We ran r²SCAN+rVV10 on TlCNO [Ima2] and found that its computed band gap E$_{g}$ is 2.22 eV. When AgI [F-43m] is calculated with r²SCAN+rVV10, averaged at 300 K, the average hole effective mass is 0.81 mₑ. We ran r²SCAN+rVV10 on TlBr$_{3}$ [R$\bar{3}$m] and found that its density ρ is 6.00 g/cm³, its decomposition energy (negative if stable) is 91 meV/atom and its E$_{coh}$ is 2.18 eV/atom. We ran PBEsol, fully quasi-harmonic on NdRe$_{2}$Si$_{2}$ [Imma] and found that its direction-averaged CLTE (PBEsol, full QHA, T = 300 K) is 6.6 10⁻⁶/K. We ran DFT (r2SCAN) on Tc$_{6}$RuRh [P$\bar{6}$m2] and found that its formation energy per atom is -0.06 eV/atom. We ran hybrid DFT (HSE06) on ordered CdIn$_{0.5}$Al$_{0.5}$S$_{2}$ [I$\bar{4}$2m] and found that its average volume per atom is 25.3 Å³/atom. When SbOCl [P2$_{1}$/c] is calculated with the Bethe-Salpeter equation (on r²SCAN's bands), the BSE binding energy of the lowest singlet exciton is 0.428 eV, the energy offset ΔE of the lowest optically bright exciton from the lowest singlet state is 0.000 meV, the E(first non-dark singlet) − E(S$_{1}$) is 0.000 meV, the first bright exciton's total oscillator strength is 3.60 per nm³ and the lowest bright exciton oscillator strength for optimally polarised light is 10.8 per nm³. We ran hybrid DFT (HSE06) on Rb2KBiF6 [Fm-3m] (remark: without LO-TO splitting) and found that its top zone-centre optical mode is 474 cm⁻¹. We ran hybrid DFT (HSE06) on NaY(O$_{2}$)$_{2}$ [Fddd] (remark: without LO-TO splitting) and found that its top zone-centre optical mode is 976 cm⁻¹. When NaYZnSe$_{3}$ [Cmcm] is calculated with r²SCAN+rVV10, the net spin moment is 0.00 μB/atom. We ran r²SCAN+rVV10 on GeI$_{3}$F [R3m] and found that its min. optical phonon freq. (Γ point) is 24 cm⁻¹, its max. Gamma-point phonon frequency (incl. LO/TO splitting) is 658 cm⁻¹ and its mean polar phonon frequency is 98 cm⁻¹. We ran DFT (r2SCAN) on Li$_{2}$OsO$_{4}$ [C2/m] and found that its density ρ is 5.77 g/cm³, its decomposition energy (negative if stable) is 45 meV/atom and its E$_{coh}$ is 4.83 eV/atom.